[r²SCAN+U] Mn1 O8 Sc2 Te1 (Cmmm, no. 65), (010) face, terminated by 2 O, with MnSc₂TeO₄ beneath: offset of the empty surface band minimum below the bulk CBM = 0.19 eV, direction-averaged surface stress (tensile positive) = 1.3 N/m
[r²SCAN] N3 Nb1 Sr2 (C2/c, no. 15), (101̄) face, SrNb-terminated, with N beneath: offset of the empty surface band minimum below the bulk CBM = 1.68 eV, direction-averaged surface stress (tensile positive) = 0.6 N/m
[r²SCAN+rVV10] Al2 Sn1 Te1 (I4̄2d, no. 122), (110) face, Al2 Sn1 Te1-terminated, with Al2 Sn1 Te1 beneath: offset of the empty surface band minimum below the bulk CBM = 0.60 eV, direction-averaged surface stress (tensile positive) = 0.7 N/m
[r²SCAN] Al2AsP (P-4m2), (112) surface, ending in Al2AsP over Al2AsP: offset of the empty surface band minimum below the bulk CBM = 0.17 eV, direction-averaged surface stress (tensile positive) = 0.6 N/m